HISS predicts that Zn_Hf point defect close to the interface of amorphous HfO2 on amorphous In3GaZn2O8 (at a depth of 5.8 Å in amorphous HfO2 from interface 2, 6-fold coordinated by O) (remark: one site in one model; a metastable level in HSE06; involves a charge at which the stack's own anions bond to each other; the same calculation in HSE06 missed its lab check) has an E(0/-1) − EV, with EV of amorphous In3GaZn2O8 of 1.84 eV.
TASK gives interstitial oxygen near the interface between amorphous Al2O3 and the underlying amorphous In3GaZn2O8 (in a-In3GaZn2O8, 2.8 Å from interface 1, bonded to 1 In, 1 O and 1 Zn for q = +2, to 1 Al, 2 In and 1 Zn for q = -2) (remark: one site in one model; one charge is only metastable; not converged with the cell's size; the same calculation in HSE06 missed its lab check) an E(+2/+1) − EV, with EV of amorphous In3GaZn2O8 of -1.38 eV.